Computed values

With HSE06 hybrid DFT, we obtain for a Ta atom occupying a Te lattice site in Ag<sub>2</sub>TeSe<sub>4</sub> (space group #55) (1/4 substitution) (remark: doubtful: it includes the strain energy of another functional's geometry) a substitution energy of -2.7 eV.

Calculations on an Ag atom occupying a Pt lattice site (next to 1 Al, 7 Pt and 4 Zn) in Pt<sub>5</sub>Zn<sub>2</sub>Al (space group #55) (1/20 substitution) with GGA-PBEsol yield a substitution energy of 0.5 eV.

Calculations on a Zn atom occupying a Cu lattice site in NaCuHf<sub>2</sub>Se<sub>5</sub> (space group #11) (1/4 substitution) with PET-OMat-S (machine-learned potential) yield a substitution energy of 0.0 eV.

With vdW-DF-cx, we obtain for a Ba atom occupying a K lattice site (site 1 of 2) in K<sub>3</sub>Ta<sub>2</sub>PbO<sub>9</sub> (space group #164) (1/6 substitution) (remark: doubtful: it includes the strain energy of another functional's geometry) a substitution energy of -4.7 eV.

With DFT-LDA, we obtain for a Pb atom occupying a Zn lattice site in copper zinc silicon selenide (space group #31) (1/4 substitution) (remark: doubtful: it includes the strain energy of another functional's geometry) a substitution energy of 1.3 eV.

Calculations on an Ag atom occupying a Rh lattice site in Rh<sub>3</sub>Pt (space group #221) (1/24 substitution) with r2SCAN meta-GGA yield a substitution energy of 0.8 eV.

Calculations on a Sb atom occupying a Hg lattice site in BeHgS<sub>2</sub> (space group #160) (1/13 substitution) with HSE06 hybrid DFT (remark: doubtful: it includes the strain energy of another functional's geometry) yield a substitution energy of 1.8 eV.

With r²SCAN+SOC, we obtain for a Pb atom occupying a Si lattice site (site 1 of 9) in ordered Sn<sub>0.0625</sub>Ge<sub>0.375</sub>Si<sub>0.5625</sub> (space group #6) (1/18 substitution) a substitution energy of 1.0 eV.